{"formula": "Rh₇In", "sg": "Fm3̄m, No. 225", "case": "V_Rh× center (next to 12 Rh), 32-atom supercell", "xc": "HSE06", "density of states within about 0.4 eV of the Fermi level [states/eV per atom]": 0.705}
{"formula": "MoRu₄Co₃", "sg": "Cmm2, No. 35", "case": "W_Mo center, 1/4 substitution", "xc": "MS-PBEl", "density of states within about 0.4 eV of the Fermi level [states/eV per atom]": 0.976, "spin polarisation near the Fermi level [%]": -4.41, "net spin moment of the cell [μB]": 13.19, "largest spin moment on one atom [μB]": 1.248}
{"formula": "HfCoSi", "sg": "I4/mmm, No. 139", "case": "(100) surface plane, t_film = 9.2 Å", "xc": "LDA", "work function [eV]": 4.39}
{"formula": "Pt₃TeSe₄S", "sg": "Cm, No. 8", "xc": "HSE06+D3(BJ)", "remark": "doubtful: it includes the strain energy of another functional's geometry", "energy of formation [eV per atom]": -0.45}